Calculated properties

Compound  Case  Theory  Remark  Polar displacement of the metals along the metal-oxygen chain axis [Å]
single NbOBr2 sheet adopting the NbOI2 crystal structure  with +2% biaxial strain applied, after relaxing an initially polar structure  DFT (r2SCAN)  the same calculation in r2SCAN+rVV10 missed its lab check  0.192